Calculated properties

When a neutral Cr vacancy in Ta2Cr2C3 [C2/m] (Cr-rich) is calculated with r2SCAN, the formation energy before geometry optimization is 3.06 eV and the net moment change is 1 μ_B. When a neutral vacant As site in Al8SbAs7 [F-43m, #216] (at (0.5, 0.25, 0.25), Wyckoff 24g, in the As-rich regime) is calculated with r2SCAN, the formation energy before geometry optimization is 4.82 eV and the net moment change is 1 μ_B. We ran r²SCAN+rVV10 on a neutral vacant O site in barium bismuth oxide BaBi2O4 [C2/m, #12] (O-rich chemical potentials, position 4i, (x, y, z) = (0.2, 0, 0.84)) and found that its formation energy before geometry optimization is 4.04 eV and its net moment change is 0.0 μ_B. We ran r2SCAN on a neutral vacant C site in yttrium tin carbide Y3SnC [Pm-3m, #221] (C-rich) and found that its formation energy before geometry optimization is 2.47 eV. We ran r²SCAN+rVV10 on a neutral vacant Cu site in Cu2MgSiTe4 [I-42m, #121] (Cu-rich) and found that its formation energy before geometry optimization is 0.41 eV. We ran r²SCAN+U on a neutral vacant O site in copper magnesium iron oxide Cu3MgFe2O8 [R-3m, #166] (6c position, (x, y, z) = (0, 0, 0.25), oxygen-rich environment) and found that its formation energy before geometry optimization is 2.54 eV and its net moment change is 0.0 μ_B. When a neutral vacant P site in strontium palladium phosphide SrPd2P2 [I4/mmm, #139] (P-rich) is calculated with r2SCAN, the formation energy before geometry optimization is 2.28 eV and the net moment change is 0.0 μ_B. When a neutral vacant Ti site in zirconium titanium selenide ZrTiSe4 [P2/m, #10] (Ti-rich) is calculated with r²SCAN+rVV10, the formation energy before geometry optimization is 7.09 eV and the net moment change is 0.0 μ_B. When a neutral vacant Zn site in strontium zinc oxide SrZnO2 [Pnma, #62] (Zn-rich) is calculated with r2SCAN, the formation energy before geometry optimization is 6.03 eV. We ran r²SCAN+rVV10 on a neutral vacant As site in K6NbAs3O [P213, #198] (As-rich) and found that its formation energy before geometry optimization is 3.94 eV and its net moment change is 1 μ_B. We ran r2SCAN on a neutral vacant Nb site in niobium oxide Nb2O5 [P212121, #19] (lattice site 4a (0.08 0.05 0.24), μ_Nb at the Nb-rich limit) and found that its formation energy before geometry optimization is 18.61 eV and its net moment change is 1 μ_B. We ran r2SCAN on a neutral vacant Al site in Sr13Al6Si8O [C2/m, #12] (Al-rich chemical potentials, position 4i, (x, y, z) = (0.07, 0, 0.31)) (remark: ends as Si on Al's site beside a vacancy of Si) and found that its formation energy before geometry optimization is 2.26 eV. We ran r²SCAN+rVV10 on a neutral vacant Sn site in SnGe7Te8 [R3m, #160] (Sn-rich) and found that its formation energy before geometry optimization is 0.53 eV and its net moment change is 0.0 μ_B. When a neutral vacant Al site in CaAl4 intermetallic [I4/mmm, #139] (4e site (0, 0, 0.39), under Al-rich conditions) is calculated with r2SCAN, the formation energy before geometry optimization is 0.92 eV. We ran r2SCAN on a neutral vacant Hf site in barium hafnium oxide Ba2HfO4 [I4/mmm, #139] (Hf-rich) and found that its formation energy before geometry optimization is 17.96 eV and its net moment change is 2 μ_B. When a neutral vacant Zr site in B33 ZrPt (Zr-rich) is calculated with r2SCAN, the formation energy before geometry optimization is 4.16 eV and the net moment change is 0.0 μ_B. We ran r2SCAN on a neutral vacant Nb site in double perovskite Sr2YNbO6 (Nb-rich) and found that its formation energy before geometry optimization is 19.26 eV and its net moment change is 1 μ_B. When a neutral vacant Ru site in yttrium ruthenium germanide YRu2Ge2 [I4/mmm, #139] (Ru-rich) is calculated with r2SCAN, the formation energy before geometry optimization is 1.72 eV and the net moment change is 0.0 μ_B. When a neutral vacant In site in Ba7In2Se6F8 [C2/m, #12] (In-rich) is calculated with r2SCAN, the formation energy before geometry optimization is 4.94 eV and the net moment change is 1 μ_B. We ran r²SCAN+rVV10 on a neutral vacant P site in La6P2Se3S [C2/m, #12] (P-rich) and found that its formation energy before geometry optimization is 4.70 eV. When a neutral vacant Mg site in lanthanum scandium magnesium oxide La2ScMgO [P4/mmm, #123] (Mg-rich) is calculated with r2SCAN, the formation energy before geometry optimization is 1.79 eV and the net moment change is 0.0 μ_B. When a neutral vacant Au site in gold tin telluride AuSnTe [P213, #198] (Au-rich) is calculated with r²SCAN+rVV10, the formation energy before geometry optimization is 1.18 eV. We ran r2SCAN on a neutral H vacancy in CaZn2Si2O7·H2O [Aea2] (H-rich) and found that its formation energy before geometry optimization is 3.27 eV and its net moment change is 1 μ_B. When a neutral vacant Al site in barium aluminum oxide Ba3Al4O9 [P-1, #2] (Al-rich chemical potentials, position 2i, (x, y, z) = (0.43, 0.82, 0.91)) is calculated with r2SCAN, the formation energy before geometry optimization is 13.27 eV and the net moment change is 1 μ_B.